Q: What does LDA give for cubic zinc-blende AlN with 8.33% of the cations substituted by Be and 8.33% by Ge (cell and ions relaxed to zero stress, single Al₄₀Be₄Ge₄N₄₈ SQS cell) (remark: not checked against measurements)?
A: The energy relative to the wurtzite phase is 19.2 meV per formula unit.

Task: estimate the HSE06 on r²SCAN+rVV10 geometries result for flat-constrained layered hexagonal ZnO with 4.17% S substitution on the anion sublattice (Zn₄₈O₄₆S₂ supercell, cell shape and volume relaxed to zero stress) (remark: not checked against measurements).
Answer: energy relative to the wurtzite phase 153.0 meV per formula unit

Task: estimate the HSE06 on r²SCAN+rVV10 geometries result for In/Y co-doped rocksalt AlN with 16.7% In and 16.7% Y on the cation sites (cell and ions relaxed to zero stress, single Al₃₂In₈Y₈N₄₈ SQS cell) (remark: the same calculation in r2SCAN+rVV10 missed its lab check).
Answer: energy relative to the wurtzite phase 394.9 meV per formula unit

Task: estimate the LDA result for layered hexagonal phase of ZnO with hafnium on 2.08% of the cation sites and a compensating cation-vacancy concentration of 2.08% of those sites, constrained to stay flat (cell and ions relaxed to zero stress, single Zn₄₆HfO₄₈ SQS cell) (remark: not checked against measurements).
Answer: energy relative to the wurtzite phase 91.0 meV per formula unit

Task: estimate the LDA result for NaCl-type AlN with Y substituting 25% of the cations (cell and ions relaxed to zero stress, single Al₃₆Y₁₂N₄₈ SQS cell) (remark: the same calculation in r2SCAN+rVV10 missed its lab check).
Answer: energy relative to the wurtzite phase 156.8 meV per formula unit

Q: What does r²SCAN+rVV10 give for zinc blende AlN with Nd on 4.17% of the cation sites (stress-free, one quasi-random Al46Nd2N48 cell) (remark: not checked against measurements)?
A: The energy relative to the wurtzite phase is 53.7 meV per formula unit.

Q: What does LDA give for Ca/Ti co-doped rocksalt Al₀.₇₅Sc₀.₂₅N with 8.33% Ca and 8.33% Ti on the cation sites (cell and ions relaxed to zero stress, single Al₂₈Sc₁₂Ti₄Ca₄N₄₈ SQS cell) (remark: the same calculation in r2SCAN+rVV10 missed its lab check)?
A: The energy relative to the wurtzite phase is 12.2 meV per formula unit.

Q: What does PBEsol give for layered hexagonal phase of GaN containing calcium at 16.7% and niobium at 8.33% of the cation sites, constrained to stay flat (cell and ions relaxed to zero stress, single Ga₃₆Ca₈Nb₄N₄₈ SQS cell) (remark: not checked against measurements)?
A: The energy relative to the wurtzite phase is 294.0 meV per formula unit.

Q: What does LDA give for Li/Si co-doped rocksalt GaN with 4.17% Li and 8.33% Si on the cation sites (cell and ions relaxed to zero stress, single Ga₄₂Si₄Li₂N₄₈ SQS cell) (remark: the same calculation in r2SCAN+rVV10 missed its lab check)?
A: The energy relative to the wurtzite phase is 792.4 meV per formula unit.

Task: estimate the r2SCAN result for cubic zinc-blende GaN with 25% of the cations substituted by Mg and 25% by Sn (cell and ions relaxed to zero stress, single Ga₂₄Mg₁₂Sn₁₂N₄₈ SQS cell) (remark: not checked against measurements).
Answer: energy relative to the wurtzite phase 19.2 meV per formula unit

Task: estimate the PBEsol result for Zn/Hf co-doped rocksalt Al₀.₆₇Sc₀.₃₃N with 4.17% Zn and 4.17% Hf on the cation sites (cell and ions relaxed to zero stress, single Al₂₈Sc₁₆Hf₂Zn₂N₄₈ SQS cell) (remark: the same calculation in r2SCAN+rVV10 missed its lab check).
Answer: energy relative to the wurtzite phase 24.7 meV per formula unit

Task: estimate the r2SCAN result for zinc blende Zn0.67Mg0.33O with Si on 2.08% of the cation sites and compensating vacancies on 2.08% of the cation sites (stress-free, one quasi-random Zn30Mg16SiO48 cell) (remark: not checked against measurements).
Answer: energy relative to the wurtzite phase 27.7 meV per formula unit

Task: estimate the LDA result for cubic zinc-blende Al₀.₇₅Sc₀.₂₅N with 4.17% of the cations substituted by Ca and 4.17% by Si (cell and ions relaxed to zero stress, single Al₃₂Sc₁₂Si₂Ca₂N₄₈ SQS cell) (remark: not checked against measurements).
Answer: energy relative to the wurtzite phase 117.9 meV per formula unit

Task: estimate the LDA result for layered hexagonal (held flat) AlN with Be on 25% of the cation sites and Ti on 25% of the cation sites (stress-free, one quasi-random Al24Be12Ti12N48 cell) (remark: not checked against measurements).
Answer: energy relative to the wurtzite phase 68.5 meV per formula unit

Task: estimate the HSE06 on r²SCAN+rVV10 geometries result for layered hexagonal (held flat) AlN with Sr on 4.17% of the cation sites and Zr on 4.17% of the cation sites (stress-free, one quasi-random Al44Sr2Zr2N48 cell) (remark: not checked against measurements).
Answer: energy relative to the wurtzite phase 232.8 meV per formula unit

Task: estimate the r2SCAN result for zinc blende ZnO doped with 33.3% Mn on the cation sites (cell and ions relaxed to zero stress, single Zn₃₂Mn₁₆O₄₈ SQS cell) (remark: not checked against measurements; an electronic state is unsure; a structure has almost no gap, so the k-mesh may be too coarse).
Answer: energy relative to the wurtzite phase 16.6 meV per formula unit

Task: estimate the r²SCAN+rVV10 result for layered hexagonal (held flat) GaN with Mg on 4.17% of the cation sites and Ta on 2.08% of the cation sites (stress-free, one quasi-random Ga45Mg2TaN48 cell) (remark: not checked against measurements).
Answer: energy relative to the wurtzite phase 432.3 meV per formula unit

Task: estimate the r2SCAN result for cubic zinc-blende GaN with 4.17% of the cations substituted by Be and 4.17% by Ge (cell and ions relaxed to zero stress, single Ga₄₄Be₂Ge₂N₄₈ SQS cell) (remark: not checked against measurements).
Answer: energy relative to the wurtzite phase 19.1 meV per formula unit

Task: estimate the HSE06 on r²SCAN+rVV10 geometries result for cubic zinc-blende GaN with 4.17% of the cations substituted by Li and 4.17% by Ta (cell and ions relaxed to zero stress, single Ga₄₄Li₂Ta₂N₄₈ SQS cell) (remark: not checked against measurements).
Answer: energy relative to the wurtzite phase 51.9 meV per formula unit

Q: What does HSE06 on r²SCAN+rVV10 geometries give for flat-held layered hexagonal Al₀.₇₅Sc₀.₂₅N containing compensating cation vacancies (2.08% of cation sites) and N vacancies (2.08% of N sites) (cell and ions relaxed to zero stress, single Al₃₅Sc₁₂N₄₇ SQS cell) (remark: not checked against measurements)?
A: The energy relative to the wurtzite phase is 83.2 meV per formula unit.

Q: What does PBEsol give for zinc blende Zn₀.₆₇Mg₀.₃₃O doped with 4.17% Be on the cation sites (cell and ions relaxed to zero stress, single Zn₃₀Mg₁₆Be₂O₄₈ SQS cell) (remark: not checked against measurements)?
A: The energy relative to the wurtzite phase is 21.0 meV per formula unit.

Q: What does HSE06 on r²SCAN+rVV10 geometries give for zinc blende ZnO with Ti on 4.17% of the cation sites and compensating vacancies on 4.17% of the cation sites (stress-free, one quasi-random Zn44Ti2O48 cell) (remark: not checked against measurements)?
A: The energy relative to the wurtzite phase is 24.8 meV per formula unit.

Q: What does LDA give for cubic zinc-blende GaN with 16.7% of the cations substituted by Zn and 16.7% by Sn (cell and ions relaxed to zero stress, single Ga₃₂Zn₈Sn₈N₄₈ SQS cell) (remark: not checked against measurements)?
A: The energy relative to the wurtzite phase is -11.1 meV per formula unit.

Q: What does LDA give for layered hexagonal (held flat) AlN with Mg on 12.5% of the cation sites and Zr on 12.5% of the cation sites, with the dopants filling adjacent basal planes in turn (Al₃₆Mg₆Zr₆N₄₈ supercell, cell shape and volume relaxed to zero stress) (remark: not checked against measurements)?
A: The energy relative to the wurtzite phase is 130.3 meV per formula unit.